First-principles data

* tetragonal Bi$_{2}$Pd: r²SCAN (remark: without LO-TO splitting) top zone-centre optical mode 96 cm^-1
* HfSeH2 (space group Pmn21), +2% uniaxial strain along [100], other dimensions held: PET-OMAD-S (machine-learned potential) (remark: without LO-TO splitting) top zone-centre optical mode 1351 cm^-1
* C$_{4}$HfSiW$_{2}$ (space group P3m1, #156): PBEsol (remark: without LO-TO splitting) top zone-centre optical mode 790 cm^-1
* ReRh$_{2}$ (space group Cmcm, #63), at 5 GPa: r²SCAN (remark: without LO-TO splitting) top zone-centre optical mode 267 cm^-1
* ordered CdS$_{0.6}$Se$_{0.4}$ (space group I$\bar{4}$m2, #119), -2% [001] uniaxial strain: SevenNet-l3i5 (machine-learned potential) (remark: without LO-TO splitting) top zone-centre optical mode 256 cm^-1
* ordered W$_{0.5}$Mo$_{0.5}$Ru (space group P4/mmm, #123): PBEsol (remark: without LO-TO splitting) top zone-centre optical mode 220 cm^-1
* Ga2NSb (space group Pmc21), -2.4% uniaxial strain along [100]: r²SCAN (remark: without LO-TO splitting) top zone-centre optical mode 555 cm^-1
* CaCoP$_{2}$Rh (space group I$\bar{4}$m2, #119): SevenNet-0 (machine-learned potential) (remark: without LO-TO splitting) top zone-centre optical mode 349 cm^-1
* Sc2Co3Ga (space group R-3m), +0.5% uniaxial strain along [1-100]: PBEsol (remark: without LO-TO splitting) top zone-centre optical mode 351 cm^-1
* AlAsIn$_{2}$P$_{2}$ (space group P$\bar{3}$m1, #164): PET-MAD-S 1.6 (machine-learned potential) (remark: without LO-TO splitting) top zone-centre optical mode 273 cm^-1
* AuGaS$_{2}$ (space group Cc, #9): PET-OMAD-S (machine-learned potential) (remark: without LO-TO splitting) top zone-centre optical mode 393 cm^-1
* ReB2-type RuB2 (space group P63/mmc), +2% uniaxial strain along [0001], other dimensions held: r²SCAN (remark: without LO-TO splitting) top zone-centre optical mode 660 cm^-1
* Ba4As2HBr (space group R-3m): r²SCAN (remark: without LO-TO splitting) top zone-centre optical mode 595 cm^-1
* BrCl$_{2}$Ga (space group C2/m, #12), at 3 GPa: r2SCAN+D3(BJ) (remark: without LO-TO splitting) top zone-centre optical mode 446 cm^-1
* AgF$_{2}$Li (space group P6$_{3}$/mmc, #194): PBEsol (remark: without LO-TO splitting) top zone-centre optical mode 560 cm^-1
* YScCu2O4 (space group P-3m1): r2SCAN+D3(BJ) (remark: without LO-TO splitting) top zone-centre optical mode 746 cm^-1
* In$_{2}$IrMg$_{4}$Pd (space group P$\bar{6}$m2, #187): PBEsol (remark: without LO-TO splitting) top zone-centre optical mode 299 cm^-1
* Cl$_{6}$HgPdTl$_{2}$ (space group C2/m, #12), shear strain of +4.5% between the [001] and [010] directions: PBEsol (remark: without LO-TO splitting) top zone-centre optical mode 352 cm^-1
* cadmium metaborate (CdB$_{2}$O$_{4}$) (space group Cccm, #66), +0.8% [100] uniaxial strain: PBEsol (remark: without LO-TO splitting) top zone-centre optical mode 1201 cm^-1
* NbNiPt (space group C2/c, #15), (001) biaxial strain, ε = +4.5%: HSE06 (remark: without LO-TO splitting) top zone-centre optical mode 264 cm^-1
* LuCuO2 (space group R-3m), +2% biaxial strain in the (10-10) plane, other dimensions held: r²SCAN (remark: without LO-TO splitting) top zone-centre optical mode 647 cm^-1
* Mg4IrPdGe2 (space group P-6m2): PBEsol (remark: without LO-TO splitting) top zone-centre optical mode 326 cm^-1
* C$_{6}$NbTi$_{5}$ (space group P$\bar{3}$m1, #164): PET-MAD-S 1.6 (machine-learned potential) (remark: without LO-TO splitting) top zone-centre optical mode 701 cm^-1
* Pd$_{2}$Tl$_{3}$ (space group P$\bar{3}$m1, #164), (10$\bar{1}$0) biaxial strain, ε = -0.8%: r²SCAN (remark: without LO-TO splitting) top zone-centre optical mode 150 cm^-1
* MgZr$_{3}$ (space group I4/mmm, #139), (001) biaxial strain, ε = +1.5%: BEEF-vdW (remark: without LO-TO splitting) top zone-centre optical mode 254 cm^-1
* ordered Hf$_{0.5}$Zr$_{0.5}$O$_{2}$ (space group Cmmm, #65): PBEsol (remark: without LO-TO splitting) top zone-centre optical mode 784 cm^-1
* Ag$_{2}$Cu$_{2}$LaLuZn$_{6}$ (space group Imm2, #44), (010) biaxial strain, ε = +0.8%: SevenNet-l3i5 (machine-learned potential) (remark: without LO-TO splitting) top zone-centre optical mode 225 cm^-1
* CuGe$_{2}$La$_{2}$Pd (space group P$\bar{6}$m2, #187), +2.4% [1$\bar{1}$00] uniaxial strain: HSE06 (remark: without LO-TO splitting) top zone-centre optical mode 213 cm^-1
* AlLaSe$_{2}$ (space group Pmn2$_{1}$, #31): PBEsol (remark: without LO-TO splitting) top zone-centre optical mode 328 cm^-1
* Mo$_{3}$NbPd$_{8}$ (space group C2/m, #12): PET-OMat-S (machine-learned potential) (remark: without LO-TO splitting) top zone-centre optical mode 211 cm^-1
* Sc2ZnO4 (space group R3m): SOGGA11 (remark: without LO-TO splitting) top zone-centre optical mode 604 cm^-1
* F$_{6}$PbPd (space group R$\bar{3}$m, #166): PBEsol (remark: without LO-TO splitting) top zone-centre optical mode 567 cm^-1